DFT results

DFT (r2SCAN) predicts that HfSc3Ge4Sb4 (space group I4mm) (remark: doubtful) has an electronic DOS in a window of about ±0.4 eV centered on the Fermi energy of 0.491 states/eV per atom.
DFT-PBEsol gives a neutral La-on-Zn antisite (4-fold site) in LaZn3Si (space group I4mm) (25-atom cell) an electronic DOS in a window of about ±0.4 eV centered on the Fermi energy of 0.345 states/eV per atom.